Computed values

formula & system & method & remark & log10 of the Ru(0001)/SiOCH uptake rate ratio at 150 °C & log10 of the Ru(0001)/SiOCH uptake rate ratio at 250 °C \\
\hline
bare Ru(0001) surface versus a methylated amorphous SiO$_2$ surface used to model SiOCH, with 2.8 Si-CH$_3$ and 1.4 OH per nm² & initial uptake of bis(cyclopentadienyl)ruthenium after the inhibitor butylphosphonic acid (100 Pa; a layer with a one-molecule gap in each cell wherever it stays, which leaves SiOCH with none), precursor at 10 Pa & transition-state theory on rev-vdW-DF2//r2SCAN+rVV10 (no better than guessing on published processes) & this method missed its lab check on sticking probabilities; first steps on ideal surfaces, not a film's selectivity; one patch of a glass that a learned potential made; the slab may have a lower form; this approach missed its lab check on selectivity; uptake on Ru(0001) is rough; uptake on SiOCH may be too low & 0.3 & -0.7 \\